First-principles data

Crystal; Symmetry; System; observed; Theory; Remark; Result
(110)-oriented body-centered cubic niobium surface; -; thickness t = 9.4 Å; -; DFT (PBE); -; electronic DOS in a window of about ±0.2 eV centered on the Fermi energy 1.337 states/eV per atom
YScInN3; P3m1; (11-20) surface, 10.1 Å film; -; revPBE; -; IP 3.2 eV
(0001)-oriented α-quartz silica surface; -; thickness t = 9.1 Å; SiO2 (amorphous): electron affinity 0.9 eV (300 K, approximate); DFT (PBEsol); -; CBM depth below vacuum 4.7 eV
Ga3AlN3P; Cm; (010) surface, 5.0 Å film; -; r2SCAN+rVV10; -; CBM depth below vacuum 3.9 eV
CdZn5S3Se3; No. 156; -; -; DFT (PBEsol); -; formation energy -0.7 eV atom⁻¹
MnNiAlSi; No. 216; -; -; DFT (PBEsol); -; net magnetization 0.1 μB per atom
ScAg2Al; Fm-3m; (110) surface, 9.2 Å film; -; WC; -; computed electronic band gap 0.0 eV
ZnSnAs2; R3m; C substituting for As (next to 1 Sn and 3 Zn), 1 in 14; -; PET-OMat-S (machine-learned potential); -; substitutional energy 2.9 eV
ZnGeN2 (zinc germanium nitride); No. 160; neutral antisite Ge on the Zn sublattice (Ge_Zn), calculated in a cell of 28 atoms; -; DFT (PBE); doubtful; "net spin magnetization integrated over the cell 0.141 μ_B; largest on-site spin moment 0.008 μ_B"
(11-20)-oriented rhombohedral bismuth surface; No. 166; thickness t = 6.9 Å; -; DFT (PBE); -; IP 4.4 eV
HfNI; R-3m; sheet, 1 layer; -; SevenNet-0+D3(BJ) (machine-learned potential); -; formation energy -1.6 eV atom⁻¹
SnGeBi4Te8; Cm; -; -; PET-OMat-S+D3(BJ) (machine-learned potential); -; bulk elastic modulus 43 GPa